DFT results

crystal, symmetry, system, theory, remark, work function φ [eV]
AgAl, P-6m2, "(11-20)-oriented surface, 4.5 Å film", LDA, -, 4.63
GeSb2Te4 (GST-124), R3m, "2D slab, 2 layers", rev-vdW-DF2, doubtful, 5.30
RhNiAl2, P4/mmm, "(110) surface, 4.1 Å film", PBEsol, -, 4.84
Hf2ZrC3, P-3m1, "(10-10)-oriented surface, 11.3 Å film", PBEsol, -, 3.86